Calculated properties

- the aqueous equilibrium [Ru(C2H4NO2)(H2O)4]²⁺ + C2H4NO2⁻ ⇌ [Ru(C2H4NO2)2(H2O)2]⁺ + 2 H2O, ligand, in any protonation state: glycinate: r2SCAN-D4/SMD//B3LYP-D4 with no outer waters (remark: the same calculation in ωB97M-V/SMD missed its lab check; the method's mean absolute error on like measurements is 8.8 log units) log10 of the binding constant at 25 °C 23.7
- ligand exchange reaction [Fe(H2O)6]²⁺ + C6H5N3 → [Fe(C6H5N3)(H2O)5]²⁺ + H2O in water, ligand, in any protonation state: benzotriazole: PBE0-D3(BJ)/SMD//B3LYP-D4 with 12 explicit outer waters (remark: the same calculation in ωB97M-V/SMD missed its lab check; the method's mean absolute error on like measurements is 2.2 log units) log10 of the binding constant at 25 °C 0.7
- formation of [Cu(H2PO2)(H2O)5]⁺ from [Cu(H2O)6]²⁺ and H2PO2⁻ with release of H2O in aqueous solution, ligand, in any protonation state: hypophosphite: r2SCAN-D4/SMD//B3LYP-D4 with 12 explicit outer waters (remark: the same calculation in ωB97M-V/SMD missed its lab check; the method's mean absolute error on like measurements is 1.9 log units) log10 of the binding constant at 25 °C 3.2
- the aqueous equilibrium [Co(NH3)3(H2O)3]³⁺ + NH3 ⇌ [Co(NH3)4(H2O)2]³⁺ + H2O: PBE0-D3(BJ)/SMD//B3LYP-D4 with 12 explicit outer waters (remark: the same calculation in ωB97M-V/SMD missed its lab check; the method's mean absolute error on like measurements is 2.2 log units; a species may have a lower form) log10 of the binding constant at 25 °C 7.5